DFT results

According to r²SCAN+rVV10, the reaction O-H* + Ru(dmbd)(CO)3 → O-Ru(CO)3(dmbd·H)* (Ru(dmbd)(CO)3 = tricarbonyl(2,3-dimethylbutadiene)ruthenium) at a full inhibitor layer of acetic acid (bound by AcOH + OH* → C2H3O2* + H2O; 0.7 per nm²) on methylated amorphous SiO2 (a model of SiOCH), with 2.8 Si-CH3 and 1.4 OH per nm² (1.45 nm² cell) (remark: an unconfirmed saddle; one patch of a glass that a learned potential made; the slab may have a lower form) has a Bader charge of the reacting O atom at the transition state of -1.56 e, a Bader charge of the reacting H atom at the transition state of 0.20 e, a Bader charge of the reacting Ru atom at the transition state of 0.94 e and a Bader charge of the reacting C atom at the transition state of -0.20 e.